DFT results

Calculations on an O atom (bonded to 3 In at 2.07 to 2.17 Å) in InGaZnO4 (amorphous) (melt-quench model no. 8, without defects) with HSE06 on r2SCAN geometries (remark: such values missed their lab check; a learned potential made the glass) yield an oxygen-17 quadrupolar coupling C_Q of 3.23 MHz.